According to r2SCAN meta-GGA, interstitial H near the interface of pseudomorphic Si on Si0.75Ge0.25(001) (1.3 Å from interface 1 into the Si, q = +1: bonded to 2 Si, q = -1: bonded to 1 Si) (remark: one site in one model; a metastable level in HSE06; the same calculation in HSE06 missed its lab check) has a transition level above valence band of Si0.75Ge0.25 (+1/0) of 0.41 eV and a transition level above valence band of Si0.75Ge0.25 (0/-1) of 0.33 eV.

At the r²SCAN on HSE06 geometries level, As_i in diamond cubic Si (charge 0, spin 1/2, about Cs symmetry, nucleus: Si with 4 Si at 2.32 to 2.36 Å, 4.72 Å from the atom with the most spin, mean of 2 alike) shows a net spin on the atom (in its Voronoi cell) of 0.039 electrons.

At the HSE06 hybrid DFT level, Ti_In in zinc-blende InP (F-43m, cubic) (charge state +1) shows an on-site force constant of Ti (in any direction) of 12.4 eV/Å².

According to HSE06-D3(BJ)//r²SCAN+rVV10, the reaction N-H* + Si2H6 → N-SiH3* + SiH4 on a-Si3N4 with 4.3 NH2/nm² and 4.3 NH/nm² (supercell area of 1.16 nm²) (remark: not checked against measurements; its edge-sharing tetrahedra may be unusually reactive; one patch of a glass that a learned potential made; the slab has a lower form) has a reaction energy (from the separated reactants to the adsorbed products) of -1.04 eV, a reaction energy (from the separated reactants to the separated products) of -0.74 eV and a desorption energy of the gaseous product of 0.30 eV.

According to r2SCAN meta-GGA, C on Si's site next to interstitial Cu in alpha-quartz SiO2 (P3221) (in its lowest form at each charge) (remark: the supercell may bias an open shell's anisotropy; not checked against measurements) has a slope of the formation energy with tensile biaxial strain in the (001) plane (charge 0) of -196 meV/%, a slope of the formation energy with tensile strain under uniaxial stress along [100] (charge 0, minimum over orientations) of -96 meV/% and a slope of the formation energy with tensile strain under uniaxial stress along [100] (charge 0, maximum over orientations) of -54 meV/%.

At the rev-vdW-DF2 level, an ordered monolayer of the sulfonic acid C12H26O3S (R-SO3H → RSO3* + ½ H2, R = dodecyl) on clean TiN(100) (3.2 molecules/nm², 2 per cell) (remark: this kind of calculation missed its lab check; such tilts were far too large) shows a mean tilt of the tails from the surface normal of 53.5 degrees.

At the RPBE//r²SCAN+rVV10 level, the removal of one surface atom as SiH(g) on 4H-SiC(0001), with one H on each top Si atom (cell area 0.98 nm²) (remark: not checked against measurements; an upper bound; on the hexagonally stacked one of this polytype's two terraces) shows a removal energy (at the easiest site found, with any ligands taken from the surface) of 8.96 eV.

According to DFT (PBEsol), cleavage along a (0001) plane decorated with H interstitials in hexagonal Co (P6_3/mmc, hexagonal) (Γ_H = 4.78 nm⁻² (1 per 4 primitive 2D cells), cell charge q = 0, cleaved between atomic planes spaced by 1.98 Å) (remark: not checked against measurements) has a change in the rigid work of separation per H atom (from the pure crystal's) of -0.61 eV, a peak traction (in rigid separation) of 34.7 GPa and a relative change in the peak traction (from the pure crystal's) of -4.5 %.

At the ωB97M-V//ωB97X-D3(BJ) level, the gas-phase dissociation 1-C4H8⁺ → CH3CH2CHCH⁺ (rearranged) + H (parent molecule: 1-butene) (remark: not checked against measurements) shows a dissociation energy at 0 K of 2.47 eV.

According to ωB97M-V//ωB97X-D3(BJ), the gas-phase ion-pair formation e⁻ + MoMeCl2 → MoCl2⁻ + CH3⁺ + e⁻ (remark: not checked against measurements) has a thermochemical threshold energy at 0 K of 9.84 eV.

At the rev-vdW-DF2 level, Ru grown pseudomorphically on clean θ-TaN(0001) with Ta termination (remark: the same calculation in r2SCAN+rVV10 missed its lab check on wetting) shows an energy per atom to add monolayer 1 from the unstrained bulk metal (negative if it wets) of -0.36 eV, an energy per atom to add monolayer 2 from the unstrained bulk metal of 0.61 eV, an energy per atom to add monolayer 3 from the unstrained bulk metal of 0.27 eV, a change in surface energy from the first monolayer, against the bulk metal of -0.78 J/m² and a binding energy per atom of the first monolayer against free atoms (positive if bound) of 7.52 eV.

At the rev-vdW-DF2 level, gaseous Sm2B12C12H72N6, the dimer of Sm(C2H12B2N)3 (C2H12B2N has SMILES [BH3-][N+]([BH3-])(C)C) (from the crystal with space group P21/c, 4 formula units per primitive cell) shows a dipole moment of 0.04 D.

At the r2SCAN meta-GGA level, tetragonal WSi2 (I4/mmm, tetragonal) (C11b lattice, tensile axis [001], 8 GPa isotropic pressure maintained, all other σij relaxed, σ and ε taken from the pressurized state) shows a distance between the W-Si neighbours that the load stretches most (at 0% tensile strain) of 2.585 Å, a distance between the W-Si neighbours that the load stretches most (at 1% tensile strain) of 2.612 Å, a distance between the W-Si neighbours that the load stretches most (at 2.5% tensile strain) of 2.652 Å, a distance between the W-Si neighbours that the load stretches most (at 5% tensile strain) of 2.722 Å and a distance between the W-Si neighbours that the load stretches most (at 7.5% tensile strain) of 2.793 Å.

According to PBEsol + Boltzmann transport with a constant mean free path, BaRh2B2 (I4/mmm) (r2SCAN structure) (remark: the same calculation in r2SCAN missed its lab check; the mean Hall coefficient's sign depends on the scattering that is assumed) has an ordinary weak-field Hall coefficient at 295 K (negative if electron-like) (field along a) of -5.16 ×10⁻¹⁰ m³/C, an ordinary weak-field Hall coefficient at 295 K (negative if electron-like) (field along c) of 19.8 ×10⁻¹⁰ m³/C and an ordinary weak-field Hall coefficient at 295 K (negative if electron-like) (averaged over directions) of 3.15 ×10⁻¹⁰ m³/C.

According to r²SCAN+rVV10, one Sc atom on free-standing pristine monolayer 1H-MoSe2 (at the transition state for passing through) has a distance from the sheet's mid-plane of 1.46 Å, a Bader charge of Sc of 1.54 e, a Hirshfeld moment of Sc of 0.00 μB, a net spin moment of 1 μB, a shortest Sc-Se distance of 2.39 Å and a shortest Sc-Mo distance of 2.58 Å.

According to HSE06 on r²SCAN geometries, a Ga atom (neighbours O at 1.83, 1.83, 1.85 and 1.91 Å; nearest metal Ga at 2.96 Å; 3.72 Å from the defect) at an O vacancy (charge +1; the missing O was bonded to 2 Ga and 1 Zn; nearest metals Ga at 1.6 Å, Ga at 1.7 Å, Zn at 2.2 Å, Ga at 2.9 Å and Ga at 3.2 Å) in amorphous ternary oxide containing gallium and zinc in a mole ratio of 5 to 1 (remark: a learned potential made the glass; this form is never the stable one in HSE06) has a net s spin on the atom (in its PAW sphere) of 0.006 electrons, a net p spin on the atom (in its PAW sphere) of 0.004 electrons and a net d spin on the atom (in its PAW sphere) of 0.001 electrons.

At the HSE06-D3(BJ)//r²SCAN+rVV10 level, the reaction HfCl4 → HfCl3* + Cl* at a full inhibitor layer of butanethiol (bound by BuSH + OH* → C4H9S* + H2O; 5.2 per nm²) on a-InGaZnO4 with a surface OH coverage of 6.9 per nm² (supercell area of 1.16 nm²) (remark: not checked against measurements; a surface atom is drawn up, over an unknown barrier; in the adsorbed product the ligand only bridges to the surface; one patch of a glass that a learned potential made; the slab has a lower form) shows a reaction energy (from the separated reactants to the adsorbed products) of -0.47 eV.

According to RPBE-D3(0) on r²SCAN+rVV10 geometries, one H2 molecule on free-standing monolayer 1H-WSe2 with one Se vacancy in the upper face (remark: r2SCAN+rVV10 missed its lab check on the few such cases measured; one such state, which may not be the lowest) has an energy relative to the free gas (dissociated and chemisorbed) of -0.50 eV.

According to optB88-vdW//rev-vdW-DF2, HCOOH adsorbed on (110)-oriented molybdenum after prior adsorption of 2.3 C₅H₅ groups per nm² (A = 1.75 nm²) (remark: the same calculation in rev-vdW-DF2 missed its lab check on clean surfaces; the clean surface's cell may differ in width) has a change in adsorption energy from the clean surface (positive if weaker) of 0.08 eV.

According to LAK on r²SCAN geometries, an O atom (bonded to 2 In and 1 Ga; 3.27 Å from the defect) at an O vacancy holding one H (charge +1; as H on metal; the missing O was bonded to 3 In and 1 Ga; nearest metals In at 2.2 Å, In at 2.3 Å, Zn at 2.8 Å, In at 2.8 Å and Ga at 3.3 Å) in amorphous multicomponent oxide with In, Ga and Zn cations in a mole ratio of 4:1:1 (remark: such values missed their lab check; a learned potential made the glass; the sign means little, as η is near 1) has a quadrupole coupling C_Q of ¹⁷O of 2.64 MHz.

According to B3LYP-D4/C-PCM with no outer waters, [Zn(C3H4N2)(H2O)5]2+ in water (octahedral, singlet, ligand bound by 1 ring N, protonated at ring N; ligand, in any protonation state: pyrazole) has a highest harmonic wavenumber of 3828 cm-1.

At the ωB97M-V//ωB97X-D3(BJ) level, the gas-phase dissociation YMe2⁺ → YMe + CH3⁺ (remark: not checked against measurements) shows a dissociation energy at 0 K of 6.38 eV.

According to ωB97M-V//ωB97X-D3(BJ), gaseous Ru(O2CH)⁺ (cation of: (formato)ruthenium) has a ground-state spin multiplicity of 3.

According to optB88-vdW//rev-vdW-DF2, the reaction Ni(CO)4* → Ni(CO)3* + CO* on Al/Ni-terminated NiAl(110) precovered with 3.2 CH3 per nm² (0.94 nm² cell) (remark: the same calculation in rev-vdW-DF2 missed its lab check on clean surfaces' barriers) has an energy of the transition state relative to the gas-phase reactant of -1.74 eV.